Calculations on gaseous ZrCl3(NCO) (name: trichloro(isocyanato)zirconium) with binary-encounter-Bethe (BEB) theory on Hartree-Fock orbitals with an ωB97M-V threshold (remark: not checked against measurements; Hartree-Fock's electronic state may differ from DFT's) yield a total electron-impact ionization cross section at 12 eV of 0.0844 Å², a total electron-impact ionization cross section at 15 eV of 1.25 Å², a total electron-impact ionization cross section at 20 eV of 4.93 Å², a total electron-impact ionization cross section at 30 eV of 10.2 Å², a total electron-impact ionization cross section at 50 eV of 14.8 Å² and a total electron-impact ionization cross section at 70 eV of 16.0 Å².
With binary-encounter-Bethe (BEB) theory on Hartree-Fock orbitals with an ωB97M-V threshold, we obtain for gaseous GeMe3Cl (name: chlorotrimethylgermane) (remark: not checked against measurements) a total electron-impact ionization cross section at 12 eV of 0.476 Å², a total electron-impact ionization cross section at 15 eV of 1.91 Å², a total electron-impact ionization cross section at 20 eV of 5.57 Å², a total electron-impact ionization cross section at 30 eV of 10.7 Å², a total electron-impact ionization cross section at 50 eV of 14.7 Å² and a total electron-impact ionization cross section at 70 eV of 15.3 Å².